monoclinic O₂Zr (P2₁/c, no. 14), Os_Zr center, spin-polarized, total moment 2 μB at charge state +2 and 3 μB at charge state +1
functional: HISS
remark: a lower electronic state was found; the carrier changes its orbital on the way; from an extrapolated curve; such barriers missed their lab check, and real ones can be far lower
classical capture barrier from the configuration-coordinate curves (electron capture at charge +2): 1.81 eV

a-HfO₂ with an OH site density of 6.7 sites/nm², reaction HfCl4 → HfCl3* + Cl* at a full inhibitor layer of benzenethiol (bound by PhSH + OH* → C6H5S* + H2O; 4.2 per nm²), less one molecule per cell,, slab cell with a surface area of 1.19 nm²
functional: ωB97M-V//r²SCAN+rVV10
remark: not checked against measurements; one patch of a glass that a learned potential made
reaction energy (from the separated reactants to the adsorbed products): -0.84 eV

aniline adsorbed on Si0.5Ge0.5(100), with OH on each dimer's Si and H on its Ge, on alternate sides of the row, not dissociated, surface concentration 0.82E14 cm-2
functional: RPBE-D3//r²SCAN+rVV10
remark: not checked against measurements; one random arrangement of the alloy
adsorption energy (negative if bound): -0.75 eV

Ge–H oxidation in Ge(SiH₃)(OH)₂–H (SiGe cluster model) by H₂O₂(aq), one-step oxidation, [etchant] = 1 M, 3 extra explicit H2O
functional: ωB97M-V/C-PCM//B3LYP-D4
remark: this method missed its lab check; the change with temperature is unreliable; B3LYP-D4 and ωB97M-V disagree, so the saddle may be misplaced; probably too high, as this functional overestimates saddles with a long O-O bond; ωB97M-V's barriers for Ge and SiGe are far above those from measured etch rates
log10 of the Eyring rate per bond in s⁻¹ (80 °C, 1 mol/L of etchant): -12.2

a single Pd adatom at an A step (with a square microfacet) of Pd(111)
functional: transition-state theory on r²SCAN+rVV10 with PBEsol's prefactor
remark: this method missed its lab check on barriers; the slab's magnetism may be an artefact; the prefactor is assumed, and may be tenfold off
rate per path of descending the step by exchange (25 °C): 150000 s⁻¹
rate per path of descending the step by exchange (100 °C): 4.1e+06 s⁻¹
rate per path of descending the step by exchange (250 °C): 1.7e+08 s⁻¹
rate per path of descending the step by exchange (400 °C): 1.4e+09 s⁻¹

the aqueous cleavage of the Si-O bond of Si(OH)3-OSiH3 (a cluster model of SiO2) by two HF, 3 further explicit waters, etchant at 1 mol/L, its parts already together, associative path
functional: r²SCAN-D4/SMD//B3LYP-D4
remark: this method missed its lab check; in ωB97M-V/SMD it lies below a neighboring minimum, so is no barrier from that side
Gibbs energy of the third transition state relative to the separated reactants (Si-O breaks, 25 °C): 39.1 kJ/mol

the reaction SiF2N(CH3)2* → SiFN(CH3)2* + F* on Co/Si-terminated CoSi(100)
functional: r²SCAN+rVV10//rev-vdW-DF2
remark: the same calculation in rev-vdW-DF2 missed its lab check; the slab's lower magnetic state isn't used
activation barrier from the adsorbed reactant: 1.09 eV

Ge_S defect in a free-standing 2H-MoS₂ monolayer
functional: DFT-HSE06
remark: not checked against measurements
formation energy when neutral (from diamond-structure Ge and α-S): 3.36 eV

gas-phase reaction Si(NMe2)3(SH) → Si(NMe2)3 + SH
functional: a collision-limit estimate on CCSD(T)//PBE0-D3(BJ)
remark: not checked against measurements
log10 of an upper bound on the high-pressure rate constant in s⁻¹ (200 °C): -25.1
log10 of an upper bound on the high-pressure rate constant in s⁻¹ (300 °C): -17.5
log10 of an upper bound on the high-pressure rate constant in s⁻¹ (400 °C): -12.2

bare Cu(111), reaction Ru(tmm)(CO)3 → Ru(CO)3* + tmm* (Ru(tmm)(CO)3 = tricarbonyl(trimethylenemethane)ruthenium) at a full inhibitor layer of butylamine (bound by BuNH2 → C4H10N* + ½ H2; 6.1 per nm²), 1.48 nm² cell, gas at 10 Pa
functional: transition-state theory on r²SCAN+rVV10
remark: not checked against measurements; a surface atom is drawn up, over an unknown barrier; from a constrained structure, not a true saddle; its electronic state is in doubt; with estimated vibrations
Arrhenius activation energy of the reaction from the adsorbed state (250 °C): 3.45 eV
log10 of the prefactor of the reaction from the adsorbed state in s⁻¹ (250 °C): 13.3
log10 of the rate constant of the reaction from the adsorbed state in s⁻¹ (250 °C): -19.9
log10 of the reaction probability per collision (250 °C): -35.5

wurtzite Ga₀.₇₅Sc₀.₂₅N with 8.33% B on the cation sublattice, cell and ions relaxed to zero stress, single Ga₃₂Sc₁₂B₄N₄₈ SQS cell
functional: r²SCAN+rVV10
effective coordination number of Ga: 4.0
mean bond length of Ga: 1.951 Å
effective coordination number of B: 2.9
mean bond length of B: 1.503 Å
effective coordination number of Sc: 3.9
mean bond length of Sc: 2.075 Å

isolated neutral C–Sn atom pair, lowest state identified, spin-unrestricted SCF
functional: scalar-relativistic r²SCAN
expectation value of S² (1.6 Å apart): 2.02
expectation value of S² (1.8 Å apart): 2.06

ionization of [PO(OH)₃] in water to its conjugate base [PO₂(OH)₂]⁻ and H⁺
functional: ωB97M-V/SMD//B3LYP-D4 with 12 explicit outer waters
remark: this method missed its lab check; the method's mean absolute error on like measurements is 1.6 log units
pKa at 25 °C: 0.4
standard Gibbs energy of reaction at 25 °C: 2.3 kJ/mol

isolated neutral Be–Zr atom pair, lowest electronic state found, head-on collision, vs. center-of-mass energy
functional: scalar-relativistic MP2
remark: not checked against measurements
distance of closest approach (at 1000 eV): 0.3494 Å
distance of closest approach (at 3000 eV): 0.2059 Å

SiO₂(101) (α-cristobalite) with a surface hydroxyl density of 4.9 nm⁻² in the form of single silanols, etch step (*O)3SiF + FNO(g) → (*O)2SiF2 + *ONO (FNO breaking the Si-O back bond), A = 1.63 nm² per surface cell
functional: RPBE//r²SCAN+rVV10
remark: r2SCAN+rVV10 missed its lab check on barriers; a lower path may exist
activation barrier (from the adsorbed state): 1.19 eV
transition-state energy (relative to the separated reactants): 1.06 eV
reverse barrier: -0.11 eV
overall barrier (largest rise from any state to a later one): 1.34 eV

zinc blende GaN with Zr on 12.5% of the cation sites and compensating vacancies on 4.17% of the cation sites, stress-free, one quasi-random Ga40Zr6N48 cell
functional: HSE06 on r²SCAN+rVV10 geometries
remark: not checked against measurements
highest filled level relative to the wurtzite phase's (aligned at the anions): 0.07 eV
lowest empty level relative to the wurtzite phase's (aligned at the anions): -0.20 eV

stepped Mo(321) with one Mo atom at a depth of 0.7 Å replaced by Ge
functional: rev-vdW-DF2
remark: this method missed its lab check on pure metals
substitution energy (Ge taken from solid Ge, Mo returned to solid Mo): -1.42 eV
segregation energy (from the like site 4.0 Å deep, negative if this site is favored): -1.55 eV

amorphous SiCN:H with a hydrogen content of 39 at.% (simulation cell Si₃₆N₂₂C₂₈H₅₄), reaction Si-CH3 + CH3OH → Si-OCH3 + CH4 of one molecule with one Si-CH3 bond, attack at the Si of one SiN2C2 unit, 1.87 Å bond picked for low saddle-point energy, leaving C attached to 3 H and 1 Si at 109°, 110° and 114° to this bond
functional: PBE0-D3(BJ) on r²SCAN+rVV10 geometries
remark: the same calculation in r2SCAN+rVV10 missed its lab check on reaction energies; the glass is a bond-switching model
reaction energy (from the free gas and the empty glass, with the by-product removed to the gas, negative if favourable): -1.43 eV

polar orthorhombic (Pca21) Hf0.5Zr0.5O2 with W on 12.5% of the cation sites and compensating vacancies on 6.25% of the cation sites, stress-free, one quasi-random Zr14Hf12W4O64 cell, uniform polarization reversal with oxygen crossing the cation planes, through Pbcm
functional: DFT (LDA)
remark: the same calculation in r2SCAN+rVV10 missed its lab check; the polar phase is strongly distorted; real films switch at far lower fields
intrinsic coercive field from the path's steepest slope (forward): 20.1 MV/cm
intrinsic coercive field from the path's steepest slope (backward): 30.7 MV/cm

surface-bound SiH₃N(CH₃)₂ on silicon-terminated C54-TiSi₂(111)
functional: optB88-vdW//rev-vdW-DF2
remark: the same calculation in rev-vdW-DF2 missed its lab check; some starts fell apart, so it may be short-lived
adsorption energy (negative if bound): -0.96 eV
formation energy (against CH4(g), NH3(g), SiH4(g) and H2(g)): 0.62 eV

a-TiO₂ with an OH site density of 4.1 sites/nm², reaction O-[C4H12NSi]* + TiCl4 → O-TiCl3* + [C4H12NSi]Cl* at a full inhibitor layer of bis(dimethylamino)dimethylsilane (bound by SiMe2(NMe2)2 + H* → SiC4H12N* + C2H7N; 2.0 per nm²), slab cell with a surface area of 1.46 nm²
functional: HSE06-D3(BJ)//r²SCAN+rVV10
remark: not checked against measurements; one patch of a glass that a learned potential made
transition-state energy (relative to the separated reactants): 0.19 eV
activation barrier (from the adsorbed state): 0.96 eV
reaction energy (from the separated reactants to the adsorbed products): -0.64 eV

gas-phase reaction TiCp2Cl2 + HF → TiCp2FCl + HCl
functional: ωB97M(2)//PBE0-D3(BJ)
remark: not checked against measurements
reaction enthalpy at 298 K: -2.8 kJ/mol

carbon-doped oxide (SiCOH) with two CH3 for every three Si (amorphous Si₂₇C₁₈O₄₅H₅₄ model), reaction Si-O + H2S → Si-SH + H-O of one molecule with one Si-O bond, for one representative 1.63 Å Si–O bond, attacked Si coordinated by 3 O and 1 C, leaving O by 2 Si, Si–O–Si angle 148°
functional: PBE0-D3(BJ) on r²SCAN+rVV10 geometries
remark: the glass is a bond-switching model
calculated gap of the cell at Γ (before the molecule comes): 7.88 eV
calculated gap of the cell at Γ (with the molecule beside it, before it reacts): 6.71 eV
calculated gap of the cell at Γ (at the transition state): 6.26 eV
calculated gap of the cell at Γ (in the product): 6.61 eV

OZn, N_O center, charge +2, spin 1/2, about Cs symmetry, nucleus: Zn with 3 O at 1.95 to 1.96 Å and 1 N at 2.13 Å, 2.13 Å from the atom with the most spin, mean of 2 alike
functional: r²SCAN on HSE06 geometries
remark: this charge is never the stable one
quadrupole coupling eQVzz/h of ⁶⁷Zn: 21.2 MHz
net spin on the atom (in its Voronoi cell): 0.040 electrons

gas-phase ion-pair formation e⁻ + Ru(OMe)3 → Ru(OMe)2⁻ + OCH3⁺ (rearranged) + e⁻
functional: B2GP-PLYP-D3(BJ)//ωB97X-D3(BJ)
remark: not checked against measurements
thermochemical threshold energy at 0 K: 8.58 eV

gaseous Ge(OMe)2, name: dimethoxogermanium
functional: ωB97X-D3(BJ)
zero-point energy: 2.289 eV

perovskite SrGeO3, stress-free, space group I4/mcm, pseudocubic axes a ≤ b ≤ c
functional: DFT-PBEsol
remark: the same calculation in r2SCAN+rVV10 missed its lab check; its symmetry isn't settled; the gap is narrow, which makes responses unsure
soft-mode share of the ionic permittivity along a: 0.20
soft-mode share of the ionic permittivity along b: 0.19
soft-mode share of the ionic permittivity along c: 0.83

wurtzite Ga₀.₇₅Sc₀.₂₅N with 16.7% Lu on the cation sublattice, cell and ions relaxed to zero stress, single Ga₂₈Sc₁₂Lu₈N₄₈ SQS cell
functional: r²SCAN+rVV10
remark: the same calculation in HSE06 missed its lab check
calculated band gap (counting any defect levels): 2.70 eV

amorphous oxide with a metal composition of In:Ga:Zn = 1:1:4, O atom (bonded to 1 Ga and 2 Zn at 1.80 to 1.96 Å), pristine, quenched model 3
functional: HSE06 on r²SCAN geometries
remark: such values missed their lab check; a learned potential made the glass
quadrupole coupling C_Q of ¹⁷O: 5.27 MHz

tetragonal (P42/nmc) ZrO2 with Y on 6.25% of the cation sites and Ta on 6.25% of the cation sites, clamped to the polar phase's (001) plane at -2% biaxial strain, in its own lowest orientation, one quasi-random Zr28Y2Ta2O64 cell
functional: r²SCAN+rVV10
volume per cation site: 33.48 Å³
mean in-plane stress (positive if tensile): -3.2 GPa

cleavage of the B–N bond by aqueous F⁻ in the B(OH)₂-NHSiH₃ cluster model of SiBN, with 3 extra explicit water molecules and 1 M etchant, via an associative route other than the lowest route identified
functional: LC-ωPBE-D3(BJ)/SMD//B3LYP-D4
remark: this method missed its lab check
Gibbs energy barrier at 25 °C (largest rise from the reactants or any minimum reached first): 89.4 kJ/mol

NiAl (Pm-3m), Mg on Al's site at the antiphase boundary on (110), with a shift of 1/2[1-11], after sliding sideways from the ideal structure
functional: DFT-r2SCAN
remark: not checked against measurements
segregation energy (on the site nearest the fault plane, negative if bound): 0.011 eV
segregation energy (on the lowest site near the fault, negative if bound): 0.006 eV